{"formula": "5-layer stack of BN in Ab Bc Cb Bc Cb stacking", "case": "stacking written from the bottom layer up, anion sites capitalized", "xc": "optB86b-vdW", "remark": "not checked against measurements", "interlayer distance between the facing atomic planes of layers 1 and 2 from the bottom [Å]": 3.259, "interlayer distance between the facing atomic planes of layers 2 and 3 from the bottom [Å]": 3.263, "interlayer distance between the facing atomic planes of layers 3 and 4 from the bottom [Å]": 3.259, "interlayer distance between the facing atomic planes of layers 4 and 5 from the bottom [Å]": 3.270}
{"formula": "5-monolayer-thick WS₂ film stacked AbA/BcB/AbA/BcB/AbA", "case": "stacking written from the bottom layer up, anion sites capitalized", "xc": "optB86b-vdW", "remark": "not checked against measurements", "interlayer distance between the facing atomic planes of layers 1 and 2 from the bottom [Å]": 3.067, "interlayer distance between the facing atomic planes of layers 2 and 3 from the bottom [Å]": 3.067, "interlayer distance between the facing atomic planes of layers 3 and 4 from the bottom [Å]": 3.067, "interlayer distance between the facing atomic planes of layers 4 and 5 from the bottom [Å]": 3.067}
{"formula": "MoSe₂/WSe₂/MoSe₂ sandwich structure in the AbA/BcB/CbC configuration (bottom/middle/top)", "case": "stacking notation starts at the bottom, capitals mark anions, common in-plane lattice imposed on the layers", "xc": "rev-vdW-DF2", "remark": "not checked against measurements", "interlayer distance between the facing atomic planes of layers 1 and 2 from the bottom [Å]": 3.173, "interlayer distance between the facing atomic planes of layers 2 and 3 from the bottom [Å]": 3.169}
{"formula": "AbA BcB CbC BaB polytype of 4-layer MoS₂", "case": "stacking written from the bottom layer up, anion sites capitalized", "xc": "rev-vdW-DF2", "remark": "not checked against measurements", "interlayer distance between the facing atomic planes of layers 1 and 2 from the bottom [Å]": 3.018, "interlayer distance between the facing atomic planes of layers 2 and 3 from the bottom [Å]": 3.040, "interlayer distance between the facing atomic planes of layers 3 and 4 from the bottom [Å]": 3.019}
{"formula": "MoS₂/WS₂/WS₂ van der Waals heterostructure (bottom/middle/top) in the AbA/CaC/AbA configuration", "case": "stacking notation starts at the bottom, capitals mark anions, common in-plane lattice imposed on the layers", "xc": "rev-vdW-DF2", "remark": "not checked against measurements", "interlayer distance between the facing atomic planes of layers 1 and 2 from the bottom [Å]": 3.032, "interlayer distance between the facing atomic planes of layers 2 and 3 from the bottom [Å]": 3.050}
{"formula": "5-layer stack of WSe2 in AbA CaC BcB CbC BaB stacking", "case": "stacking written from the bottom layer up, anion sites capitalized", "xc": "DFT (LDA)", "remark": "not checked against measurements", "interlayer distance between the facing atomic planes of layers 1 and 2 from the bottom [Å]": 3.080, "interlayer distance between the facing atomic planes of layers 2 and 3 from the bottom [Å]": 3.089, "interlayer distance between the facing atomic planes of layers 3 and 4 from the bottom [Å]": 3.073, "interlayer distance between the facing atomic planes of layers 4 and 5 from the bottom [Å]": 3.083}
{"formula": "stack of α-In2Se3-type In2S3 (fourfold side up), α-In2Se3-type In2S3 (fourfold side down) and α-In2Se3-type In2S3 (fourfold side up) (bottom to top) in AcBbA BcCaB CbAaC stacking", "case": "stacking written from the bottom layer up, anion sites capitalized", "xc": "optB86b-vdW", "remark": "not checked against measurements", "interlayer distance between the facing atomic planes of layers 1 and 2 from the bottom [Å]": 2.958, "interlayer distance between the facing atomic planes of layers 2 and 3 from the bottom [Å]": 2.897}
{"formula": "3-layer stack of GaSe in AbbA CaaC AbbA stacking", "case": "stacking written from the bottom layer up, anion sites capitalized", "xc": "DFT (LDA)", "remark": "not checked against measurements", "interlayer distance between the facing atomic planes of layers 1 and 2 from the bottom [Å]": 3.097, "interlayer distance between the facing atomic planes of layers 2 and 3 from the bottom [Å]": 3.097}